Calculated properties

* triclinic Fe$_2$OsAl$_2$Si$_3$ (space group P$\bar{1}$, #2): r2SCAN magnetic moment 0.00 μB per atom
* triclinic Lu$_2$Sc$_2$Te$_3$Se$_2$S$_2$ (space group P$\bar{1}$, #2): r²SCANh formation energy -1.73 eV per atom
* trigonal V$_4$Be$_2$C$_5$ (space group P$\bar{3}$m1, #164): r2SCAN volume 8.3 Å³ per atom
* MgAl2GeN4 (space group Cmc21): r2SCAN shear modulus 110 GPa, Young's modulus 276 GPa
* orthorhombic CaPt$_3$O$_6$ (space group Cmmm, #65), temperature: 300: r2SCAN lattice thermal conductivity along c at 300 K by the Boltzmann equation in r2SCAN 50.15 W/(m K)
* orthorhombic ScMgBe$_2$B$_8$ (space group Amm2, #38): r2SCAN formation energy -0.30 eV per atom
* orthorhombic Cu$_2$In$_6$O$_5$Br$_5$ (space group Immm, #71): r2SCAN calculated band gap 0.00 eV
* HfZr3N4 (space group P3m1), (10-10) surface: r2SCAN surface energy 2.01 J/m²
* orthorhombic Sr$_2$CaGa$_8$ (space group Immm, #71): r2SCAN root-mean-square Fermi velocity 6.43 10⁵ m/s, plasma frequency along a 4.60 eV, plasma frequency along b 4.51 eV, plasma frequency along c 1.74 eV
* monoclinic GdLuO$_3$ (space group C2, #5): r2SCAN free path beyond which half of the heat is carried at 300 K by the Boltzmann equation in r2SCAN 131.6 nm, share of the heat-carrying phonons' scattering that is by four-phonon collisions at 300 K by the Boltzmann equation in r2SCAN 2.5 %
* tetragonal InAl$_2$BiSb$_2$ (space group P$\bar{4}$m2, #115), (116) surface: r²SCAN+rVV10 surface energy 0.62 J/m²
* monoclinic Y$_2$B$_5$ (space group P2$_1$/c, #14): r2SCAN shear modulus 103 GPa, Young's modulus 245 GPa
* WC-type molybdenum mononitride (space group P$\bar{6}$m2, #187): r²SCAN+rVV10 width of the hyperbolic range of photon energy 0.00 eV, chroma C* 18, lightness L* 71, redness a* 13, yellowness b* 13, least plasma energy over polarisations 7.41 eV
* cubic Ti$_{16}$Co$_{13}$ (space group I$\bar{4}$3m, #217), double counting: fixed, kelvin: 600, wavelength: 250: r²SCAN+DMFT at 600 K with a fixed double counting, paramagnetic, from the conductivity under 0.5 eV plasma energy of the conductivity under 0.5 eV by DMFT 3.48 eV
* ZnSc$_2$S$_4$ thiospinel, temperature: 300: HSE06 lattice thermal conductivity in its best direction at 300 K by the Boltzmann equation in HSE06 9.04 W/(m K), mean lattice thermal conductivity with one isotope of each element at 300 K by the Boltzmann equation in HSE06 9.13 W/(m K), share of the heat-carrying phonons' scattering that is by four-phonon collisions at 300 K by the Boltzmann equation in HSE06 5.6 %, free path beyond which half of the heat is carried at 300 K by the Boltzmann equation in HSE06 137.0 nm, lattice thermal conductivity along a at 300 K by the Boltzmann equation in HSE06 9.04 W/(m K), lattice thermal conductivity along b at 300 K by the Boltzmann equation in HSE06 9.04 W/(m K)
* tetragonal YAgOTe (space group P4/nmm, #129): r2SCAN magnetic moment 0.00 μB per atom